First-principles data

We ran r2SCAN meta-GGA on MgZrN2 (R-3m) and found that its largest principal effective mass of holes is 1.13 m_0, its hole density-of-states effective mass is 2.92 m_0, its separation ΔE between the top valence band and the next lower band at the hole band edge is 0.00 eV and its minimum energy spacing between the highest and second-highest valence bands near the band edge is 0.00 eV.

We ran a calculation of effective masses (r2SCAN on HSE06+D3's structure, without spin-orbit coupling) on ordered HfSe0.5S2.5 (Pm) and found that its largest principal effective mass of holes is 9.26 m_0, its separation ΔE between the top valence band and the next lower band at the hole band edge is 0.27 eV, its smallest vertical gap to the next band up among states near the conduction band edge is 0.62 eV, its minimum energy spacing between the highest and second-highest valence bands near the band edge is 0.06 eV, its splitting between the spin-up and spin-down conduction band minima is 0.00 eV and its magnitude of the exchange splitting of the valence band edge is 0.00 eV.

We ran r2SCAN meta-GGA on SrCuScSe3 (Cmcm) and found that its largest principal effective mass of holes is 1.75 m_0, its separation ΔE between the top valence band and the next lower band at the hole band edge is 0.10 eV, its smallest vertical gap to the next band up among states near the conduction band edge is 0.16 eV, its minimum energy spacing between the highest and second-highest valence bands near the band edge is 0.04 eV, its splitting between the spin-up and spin-down conduction band minima is 0.00 eV and its magnitude of the exchange splitting of the valence band edge is 0.00 eV.

We ran r2SCAN+rVV10 on Sc2CI2 (P-3m1) and found that its largest principal effective mass of holes is 2.94 m_0, its separation ΔE between the top valence band and the next lower band at the hole band edge is 0.00 eV, its smallest vertical gap to the next band up among states near the conduction band edge is 2.36 eV, its minimum energy spacing between the highest and second-highest valence bands near the band edge is 0.00 eV and its avg. intralayer hole eff. mass is 0.35 m_0.

We ran r2SCAN+rVV10 on Tl2PtSiSe4 (I4/mcm) and found that its largest principal effective mass of holes is 1.002 m_0, its separation ΔE between the top valence band and the next lower band at the hole band edge is 0.51 eV, its larger of the average electron and hole effective masses is 0.46 m_0 and its electron–hole directional contrast is 14.4.

When Rb2HfBr6 (P63mc) is calculated with r2SCAN+rVV10, the largest principal effective mass of holes is 2.57 m_0, the separation ΔE between the top valence band and the next lower band at the hole band edge is 0.02 eV, the smallest vertical gap to the next band up among states near the conduction band edge is 0.00 eV, the minimum energy spacing between the highest and second-highest valence bands near the band edge is 0.00 eV, the larger of the average electron and hole effective masses is 2.90 m_0 and the ratio of the larger to the smaller of the average electron and hole effective masses is 1.25.

We ran r2SCAN meta-GGA on LuInGa2O6 (Cm) and found that its largest principal effective mass of holes is 6.03 m_0, its separation ΔE between the top valence band and the next lower band at the hole band edge is 0.13 eV, its smallest vertical gap to the next band up among states near the conduction band edge is 3.04 eV, its minimum energy spacing between the highest and second-highest valence bands near the band edge is 0.03 eV, its splitting between the spin-up and spin-down conduction band minima is 0.00 eV and its magnitude of the exchange splitting of the valence band edge is 0.00 eV.

When ZnAl2GeO6 (R3) is calculated with r2SCAN meta-GGA, the largest principal effective mass of holes is 2.83 m_0, the separation ΔE between the top valence band and the next lower band at the hole band edge is 0.27 eV, the smallest vertical gap to the next band up among states near the conduction band edge is 3.00 eV and the minimum energy spacing between the highest and second-highest valence bands near the band edge is 0.10 eV.